DFT results

According to r²SCAN, NaRh6Ge4 (space group P-6m2, hexagonal) has a magnetic moment of 0.00 μB/atom.

At the r2SCAN+U level, Ra2FeRuO6 (space group R-3m, rhombohedral) shows a volume of 14.2 Å³/atom.

At the r²SCAN level, Eu2NiBeSi2 (space group P-6m2, hexagonal) shows a shear modulus of 43.9 GPa and a Young's modulus of 110 GPa.

According to HSE06, K2AgCuO4 (space group Cmmm) has a computed band gap of 2.34 eV.

At the PBE level, Ti5B4S3 (space group P-6m2, hexagonal) shows a volume of 11.5 Å³/atom.

At the r²SCAN level, Na2Mn(SO4)F2 (space group P-1) (element: Na) shows an energy above rivals once emptied of Na of 35 meV per atom.

At the r2SCAN+D4 level, HfTaTeI7 (space group P-1, triclinic) shows a formation energy of -0.73 eV/atom.

At the r2SCAN+U level, Sr2Fe2O5 (space group I4/mmm, tetragonal) shows a density of 5.04 g/cm³ and an energy above competing phases of 131 meV/atom.

At the HSE06 level, MgCr3O4 (space group P-43n) shows a formation energy of -2.12 eV/atom.

At the PBE level, Mg4Rh3 (space group I-43d) (no spin) shows a volume of 16.8 Å³/atom.

At the r²SCAN level, AlCrVO7 (space group P2_1/c, monoclinic) shows a volume of 12.5 Å³/atom.

According to r²SCAN, Li3Ba3Sn2As (space group P-6m2) (no spin) has a volume of 30.6 Å³/atom.

At the r²SCAN level, KSr2ScSe4 (space group Cmmm, orthorhombic) shows a volume of 28.6 Å³/atom.

At the r²SCAN level, BaSn(BO3)2 (space group P6_3/m, hexagonal) shows a formation energy of -2.61 eV/atom.

According to r2SCAN+rVV10, manganese(III) oxychloride (space group Pmmn, orthorhombic) has a density of 3.67 g/cm³, an energy above competing phases of 80 meV/atom, a cohesive energy of 4.33 eV/atom and a states at Fermi level of 0.29 per eV per atom.

According to r²SCAN, UPtAs (space group C2/m, monoclinic) has a density of 13.39 g/cm³, a cohesive energy of 5.68 eV/atom and a states at Fermi level of 0.571 per eV per atom.

At the r²SCAN level, NaFe2Pd3 (space group P6/mmm) shows a magnetic moment of 1.26 μB/atom.

According to r²SCAN, LiBS2O8 (space group P-4) has an electronic permittivity by r2SCAN of 2.34.

At the r2SCAN+D4 level, AsCl2F (space group P21/m) shows a formation energy of -1.32 eV/atom.

At the r²SCAN level, GdNiSi (space group Pnma) shows a magnetic moment of 0.00 μB/atom.

According to HSE06, Pa2O4S (space group R-3m, rhombohedral) has a computed band gap of 3.53 eV.

At the r²SCAN level, Li4NpZrN4 (space group P-3m1, trigonal) shows a computed least direct gap of 0.47 eV.

According to r2SCAN+U, MnOs2O6 (space group C2/m, monoclinic) has a density of 8.92 g/cm³.

At the r2SCAN+rVV10 level, RaHfF6 (space group R-3, rhombohedral) shows a density of 7.09 g/cm³, an energy above competing phases of -42 meV/atom and a cohesive energy of 5.90 eV/atom.

At the r²SCAN level, CePt5P (space group P4/mmm, tetragonal) shows a largest atomic moment of 0.30 μB, a magnetisation of 0.03 T, a size of the spin polarisation at Fermi level of 40 % and a lead of parallel spins over the best other order of 0.4 meV per magnetic atom.

According to r2SCAN+rVV10, AgIn3SnP4 (space group R3m, rhombohedral) has a volume of 25.2 Å³/atom.

At the HSE06 level, ordered K0.5Li0.5F (space group P4/nmm, tetragonal) shows a computed least direct gap of 9.14 eV.

According to r2SCAN+rVV10, TaI2Cl2 (space group Immm) has a computed band gap of 1.35 eV.

According to r²SCAN, NiAuZn2 (space group Fm-3m, cubic) has a magnetic moment of 0.00 μB/atom.

According to r2SCAN+rVV10, Pt3GeBi5 (space group P31m, trigonal) has a density of 12.73 g/cm³, an energy above competing phases of 69 meV/atom, a cohesive energy of 4.13 eV/atom and a states at Fermi level of 0.398 per eV per atom.

According to r2SCAN+rVV10, Ba2SnTe3 (space group P-3m1, trigonal) has a volume of 39.4 Å³/atom.

According to r²SCAN, Be(BF4)F (space group P31c) has a static dielectric constant of 2.7.